DFT results

ZrAl3-type Pd3Tl by r²SCAN -> density 13.12 g/cm³, energy above competing phases -30 meV/atom, cohesive energy 3.83 eV/atom, states at Fermi level 0.20 per eV per atom
TiFe5 (Cmmm) by r²SCAN -> density 7.44 g/cm³, energy above competing phases 31 meV/atom, cohesive energy 4.75 eV/atom, states at Fermi level 0.65 per eV per atom
MnNi4Al3 (R-3m) by r²SCAN -> density 6.49 g/cm³, energy above competing phases 10 meV/atom, cohesive energy 4.66 eV/atom, states at Fermi level 0.55 per eV per atom
Y7TaPd40Sn8 (I4/mmm) by GGA-PBEsol -> density 10.24 g/cm³, energy above competing phases 41 meV/atom, states at Fermi level 0.17 per eV per atom
ScTi2N2 (P-3m1) by r²SCAN -> density 4.64 g/cm³, cohesive energy 6.23 eV/atom, states at Fermi level 0.534 per eV per atom
CuAs2 (P2_1/c) by r²SCAN -> density 6.09 g/cm³, energy above competing phases 0 meV/atom, cohesive energy 3.21 eV/atom [measured: density = 5.97 g/cm³ (paxite, calculated from X-ray cell)]
Ir2Al3 (I4/mmm) by r²SCAN -> density 11.14 g/cm³, energy above competing phases 105 meV/atom, cohesive energy 5.84 eV/atom, states at Fermi level 0.43 per eV per atom
calcite-type GaBO3 (R-3c) by r2SCAN+rVV10 -> density 5.00 g/cm³, energy above competing phases -43 meV/atom, cohesive energy 5.94 eV/atom
Zn7Mo6O24 (P-1) by r2SCAN+U -> density 4.61 g/cm³, energy above competing phases 65 meV/atom
mercury indium sulfide (Fd-3m) by r2SCAN+rVV10 -> density 5.74 g/cm³, energy above competing phases -32 meV/atom, cohesive energy 3.26 eV/atom [measured: density = 5.79 g/cm³ (spinel)]
Ti4SnO10 (Cmmm) by r²SCAN -> density 4.84 g/cm³, energy above competing phases 25 meV/atom, cohesive energy 6.37 eV/atom
Y2SiTe (Cmcm) by HSE -> density 5.50 g/cm³, energy above competing phases 82 meV/atom
alpha-Hf2O(PO4)2 (C2/m) by r2SCAN+rVV10 -> density 5.61 g/cm³, energy above competing phases -27 meV/atom, cohesive energy 6.70 eV/atom
NbCoSi (Pnma) by r²SCAN -> density 7.55 g/cm³, energy above competing phases -91 meV/atom, cohesive energy 5.97 eV/atom, states at Fermi level 0.25 per eV per atom
CBrF3 (Cmc21) by r2SCAN+rVV10 -> density 2.94 g/cm³, energy above competing phases 88 meV/atom, cohesive energy 3.81 eV/atom
LiAg4Zn7In4Te16 (I-4) by HSEsol -> density 5.83 g/cm³, energy above competing phases 32 meV/atom